With HISS, we obtain for a C<sub>O</sub> center in m-HfO<sub>2</sub> (on O bonded to 3 Hf at 2.08 Å on average, magnetization 1 μB per cell at charge +3 and 0 μB per cell at charge +2) (remark: it has rearranged away from the named sites; one charge is never the lowest (negative U); the spin is unsure; the host also self-traps holes; such values missed their lab check) an emission bandwidth at 0 K for hole capture by a center of charge +2 of 0.58 eV. With DFT (r2SCAN), we obtain for a Re<sub>Si</sub> center in β-Si<sub>3</sub>N<sub>4</sub> (P6<sub>3</sub>/m) (total magnetization (μB): 2 for q = -5, 1 for q = -6) (remark: an unsure charge correction; such values missed their lab check) an emission bandwidth at 0 K for hole capture by a center of charge -6 of 0.49 eV.